First-principles data

At the r2SCAN+rVV10 level, BaCa₃Te₄ [P6₃/mmc, no. 194] shows an electron DOS effective mass of 1.2 m0, a 300 K effective density of conduction-band states N_C of 3.2e+19 cm⁻³, an E_CB2 − E_CB1 of 0.00 eV, a hole effective mass m_p* of 0.44 m0, a m_dh* of 0.55 m0 and an effective density of states in the valence band at 300 K of 1e+19 cm⁻³.

According to r2SCAN+rVV10, Cs₂KP [P6₃/mmc, no. 194] has a shortest K–P distance of 3.32 Å and a minimum Cs–Cs interatomic distance of 3.74 Å.

According to DFT-r2SCAN, Sc₆SeS₅ [C2/m, no. 12] has a volume-normalized absorption cross section of a small nanosphere in water (400–700 nm) of 50 μm²/μm³ and a volume-normalized absorption cross section of a small nanosphere in water (700–1350 nm) of 5.1 μm²/μm³.

According to DFT-r2SCAN, MgZr₃Rh₄ [R-3m, no. 166] has a shortest Zr–Rh distance of 2.72 Å and a shortest Mg–Rh distance of 2.85 Å.

At the r2SCAN+rVV10 level, Sc₃I₇Br [P3m1, no. 156] shows a current spin polarization of 100 %.

According to DFT-r2SCAN, antiperovskite Pr3AlC [Pm-3m] has a shortest Pr–C distance of 2.58 Å and a shortest Pr–Al distance of 3.64 Å.

At the r2SCAN+rVV10 shifted to the HSE06 gap level, BiSI [P2₁/m, no. 11] shows a refractive index n for 589 nm light polarised at 21° to the c axis of 2.94, a RI at 589 nm (vibration direction 17° from a) of 3.23 and a RI at 589 nm (along b) of 3.36.

At the DFT-r2SCAN level, HfPd₂Zn₃ [P6/mmm, no. 191] shows a CIE L* of 76, a redness (a*) of 4, a CIELAB b* (+ yellow, − blue) of 1 and a colour coordinate C* (CIELAB) of 4.

At the DFT-r2SCAN level, SrPd₄Cu₂Ga [R-3m, no. 166] shows a plasma frequency ω_p of 4.07 eV, a root-mean-square Fermi velocity of 6.32 ×10⁵ m/s, an interconnect figure of merit ρλ of 19.7 ×10⁻¹⁶ Ω m², a lowest free-carrier plasma energy of 3.03 eV, an ω_p,max of 4.50 eV and a figure of merit ρλ along the optimal transport axis of 16.7 ×10⁻¹⁶ Ω m².

According to DFT-r2SCAN, Fe₆BP [C2, no. 5] has a N_3d(E_F) of Fe in states/(eV·Fe atom) of 0.59, a N_2p(E_F) of B in states/(eV·B atom) of 0.15 and a N_3p(E_F) of P in states/(eV·P atom) of 0.20.

At the DFT-r2SCAN level, MgAl2B28 [P1] shows a C24 of -47.6 GPa, a C25 of -13.5 GPa, a C26 of 16.4 GPa, a C34 of -25.0 GPa, a C35 of 28.3 GPa and a C36 of -2.4 GPa.

At the r2SCAN+rVV10 shifted to the HSE06 gap level, Na₂LiSb [P6₃/mmc, no. 194] shows a theoretical absorption onset energy minus bandgap of 0.10 eV, a threshold energy for direct absorption of 10 per micrometer of 2.40 eV, an α at 589 nm (direct transitions only) of 3.5 per μm and an ideal solar cell efficiency for a 0.5 μm thick absorber with direct absorption only of 28.4 %.